Crystal & System & Method & Remark & C_Q(¹⁷O) [MHz] \\
\hline
low-density amorphous InGaZnO4 (5.53 g/cm³) & O atom (bonded to 1 In, 1 Ga and 1 Zn at 1.87 to 2.01 Å), quenched sample no. 4, free of defects & r2SCAN with semicore states & such values missed their lab check; a learned potential made the glass & 5.74 \\